Computed values

According to r2SCAN+rVV10, the (-111) surface of (C3AsN3F8)3(C3AsN3IF7) (P1) has a surface energy γ of 0.13 J/m².

At the PBEsol level, the (110) surface plane of Al₂CaCu₂Mg (Cmmm, orthorhombic) shows a surface energy γ of 1.08 J/m².

At the r2SCAN+rVV10 level, the (210) surface plane of AsRhSe (P2₁3, cubic) shows a surface energy γ of 1.69 J/m².

At the r2SCAN+rVV10 level, the (211) surface plane of TlInSe₂ (thallium indium selenide) (I4̄2d, tetragonal) shows a surface energy γ of 0.46 J/m².

At the r2SCAN+D4 level, the (100) surface plane of Cu₂HfI₆ (P2₁/c, monoclinic) shows a surface energy γ of 0.08 J/m².

According to r2SCAN, the (0001) surface plane of Mg₂N₉Ta₄Ti₃ (R3̄m, rhombohedral) has a surface energy γ of 1.98 J/m².

According to r2SCAN, the (010) surface plane of Ir₈O₃₀Rb₁₅Sc₇ (C2/m, monoclinic) has a surface energy γ of 0.96 J/m².

According to r2SCAN, the (100) surface plane of Cr₂Mo₃O₁₂ (chromium(III) molybdate) (Pbcn, orthorhombic) has a surface energy γ of 0.53 J/m².

At the r2SCAN+U level, the (100) surface plane of GeMoO₄ (P2/c, monoclinic) shows a surface energy γ of 1.22 J/m².

According to r2SCAN, the (111̄) surface plane of O₆ReTa (Pc, monoclinic) has a surface energy γ of 0.49 J/m².

At the r2SCAN level, the (011̄5) surface plane of HfOs₄Sc₂W (R3̄m, rhombohedral) shows a surface energy γ of 2.85 J/m².

At the r2SCAN level, the (100) surface plane of CaIn₂O₄ (calcium indium oxide) (Fd3̄m, cubic) (remark: may be polar) shows a surface energy γ of 1.61 J/m².

According to PBEsol, the (310) surface plane of A15 IrMo₃ has a surface energy γ of 3.21 J/m².

At the r2SCAN+rVV10 level, the (010) surface plane of As₆GaIn₅Te₆Zn₆ (Pmm2, orthorhombic) shows a surface energy γ of 0.43 J/m².

At the r2SCAN+rVV10 level, the (0001) surface of Nb3C2Se2 (P63mc) shows a surface energy γ of 0.21 J/m².

At the r2SCAN level, the (0001) surface plane of LaMgPS₆Si (R3, rhombohedral) shows a surface energy γ of 0.03 J/m².